DFT results

monoclinic LaYBiSc3O9 (space group Cm, no. 8) by DFT (r2SCAN) (remark: doubtful) → harmonic average of the effective mass of holes over crystal directions 2.696 m_e
triclinic Ru4Sb3AsS4 (space group P1, no. 1) by DFT (PBEsol) → harmonic average of the effective mass of holes over crystal directions 0.645 m_e, ΔH_mix relative to RuAsS (P21) and RuSbS (P21) 8.155 meV per atom
monoclinic AsP5 (space group Cm, no. 8) by r2SCAN-L → harmonic average of the effective mass of holes over crystal directions 0.436 m_e
monoclinic CsKSr2STe2 (space group Cm, no. 8) by DFT (PBEsol) → harmonic average of the effective mass of holes over crystal directions 0.453 m_e, modulus of rigidity (Hill average) 6.00 GPa, VRH Young's modulus 16.19 GPa, highest Γ-point phonon frequency of the simulation cell 264.7 cm⁻¹, isotropic Poisson ratio (VRH) 0.349, longitudinal wave speed c_L in a polycrystal 2.581 km s⁻¹
GaAl2B2N5 (space group Imm2) by DFT-LDA (remark: doubtful) → harmonic average of the effective mass of holes over crystal directions 0.687 m_e
monoclinic PtS2Cl2 (space group C2/m, no. 12) by TASK (remark: doubtful) → harmonic average of the effective mass of holes over crystal directions 0.416 m_e
orthorhombic Al2InGaP3Sb (space group Amm2, no. 38) by vdW-DF3-opt1 → harmonic average of the effective mass of holes over crystal directions 0.180 m_e, ΔH_mix relative to In3GaP3Sb (Amm2) and Al3GaP3Sb (Amm2) -8.185 meV per atom
tetragonal Na2TlPO4 (space group I-42m, no. 121) by DFT-LDA (remark: doubtful) → harmonic average of the effective mass of holes over crystal directions 0.880 m_e
orthorhombic Lu2ZrTiO7 (space group Imma, no. 74) by revTPSS → harmonic average of the effective mass of holes over crystal directions 1.068 m_e
monoclinic Ca2ZrSnS6 (space group P21/c, no. 14) by DFT (PBEsol) → harmonic average of the effective mass of holes over crystal directions 0.556 m_e, modulus of rigidity (Hill average) 32.55 GPa, VRH Young's modulus 84.29 GPa, isotropic Poisson ratio (VRH) 0.295, longitudinal wave speed c_L in a polycrystal 5.498 km s⁻¹
BaSrSeTe (space group R3m) by r2SCAN-L → harmonic average of the effective mass of holes over crystal directions 0.516 m_e
tetragonal SnGeSi4 (space group I-4m2, no. 119) by optB86b-vdW → harmonic average of the effective mass of holes over crystal directions 0.155 m_e
triclinic InGa3S6 (space group P1, no. 1) by DFT (r2SCAN) → harmonic average of the effective mass of holes over crystal directions 0.938 m_e, optical transition energy (median) 6.331 eV
orthorhombic Y3AlInN5 (space group Imm2, no. 44) by DFT (PBEsol) → harmonic average of the effective mass of holes over crystal directions 0.513 m_e, highest Γ-point phonon frequency of the simulation cell 630.9 cm⁻¹
rhombohedral BaZrO3 (barium zirconium oxide) (space group R-3, no. 148) by DFT (r2SCAN) (remark: doubtful) → harmonic average of the effective mass of holes over crystal directions 2.997 m_e
Li4SSe (space group P4/mmm) by DFT (r2SCAN) → harmonic average of the effective mass of holes over crystal directions 0.716 m_e